DFT results

NiCp(NO) adsorbed on Ni-terminated δ-Ni2Si(100) (axes b < a < c) precovered with 7.6 H per nm², periodic surface cell of 1.05 square nanometres; r²SCAN+rVV10//rev-vdW-DF2 (remark: the same calculation in rev-vdW-DF2 missed its lab check on clean surfaces; the layer rearranges into a higher form than its reference, and a lower one may exist); E_ads (negative if bound) -2.69 eV
(Na, Al)-codoped w-ZnO with Na on 8.33% and Al on 8.33% of cation sites, stress-free, single Zn₄₀Na₄Al₄O₄₈ special quasirandom structure, collective polarization reversal through the hexagonal-BN-like intermediate; r2SCAN meta-GGA (remark: the same calculation in r2SCAN+rVV10 missed its lab check; real films switch at far lower fields); intrinsic coercive field for forward switching, from the steepest slope of the energy path 16.5 MV/cm; intrinsic coercive field from the maximum slope of the switching path, backward 16.8 MV/cm